First-principles data

| compound | symmetry | method | remark | E − E(R32 ordering) [meV per atom] |
|---|---|---|---|---|
| GaAlO3 | R-3 | PBEsol+D3(BJ) | doubtful: it includes the strain energy of another functional's geometry | -4.634 |